Calculated properties

C substituting for O, with H added, near the a-Al2O3/a-InGa3Zn2O8 interface, d_int = 1.8 Å (in a-InGa3Zn2O8, from interface #1) by HISS (remark: one site in one model; one charge is only metastable; the glass itself may hold the carrier; the passivant doesn't stay bonded at the defect; includes a wider rearrangement of the stack; an unsure charge correction; the same calculation in HSE06 missed its lab check) => transition level above valence band of amorphous InGa3Zn2O8 (+7/+5) 4.34 eV